The reaction InMe3 → C3H8In* + H* (by C-H scission, on the surface's metal atoms; InMe3 = trimethylindium) at a full inhibitor layer of butanethiol (bound by BuSH → C4H9S* + ½ H2; 5.6 per nm²), less one molecule per cell, on clean TiN(100) surface (A = 1.78 nm², P = 10 Pa) was studied in transition-state theory on optB88-vdW//r²SCAN+rVV10 (remark: not checked against measurements; from a constrained structure, not a true saddle; its electronic state is in doubt; the final products' energy is unknown; the reference layer relaxed to a lower form; with estimated vibrations), where its log10 of the net rate per site in s⁻¹, ignoring competing reactions (150 °C) equals -26.2, its log10 of the net rate per site in s⁻¹, ignoring competing reactions (250 °C) equals -21.5 and its log10 of the net rate per site in s⁻¹, ignoring competing reactions (350 °C) equals -18.3.